| compound | symmetry | method | average volume per atom [Å^3/atom] |
|---|---|---|---|
| monoclinic AuLa$_{3}$O$_{6}$ | P2/m | vdW-DF2 | 17 |